First-principles data

Formula & Symmetry & Method & Remark & net magnetic moment μ [μ_B/atom] \\
\hline
manganese gallium sulfide (MnGa₂S₄) & I-4, No. 82 & r²SCAN & - & 0.00 \\
rhodium tungsten nitride (RhW₂₃N₄₈) & C222, No. 21 & r²SCAN & the magnetic order is undecided & 0.01 \\
VRh₃Fe₄Zn₄O₁₆ & C2/m, No. 12 & r2SCAN+U & - & 0.07 \\
C₂F₆ & C2/m, No. 12 & r2SCAN+rVV10 & - & 0.00 \\